Computed values

With HSE06, we obtain for the (010) surface of FeCo2B in Pnma (9.8 Å film) a calculated VBM–CBM gap of 0.00 eV. Calculations on AgSnSb in P3m1, #156 with optB88-vdW yield a calculated VBM–CBM gap of 0.00 eV.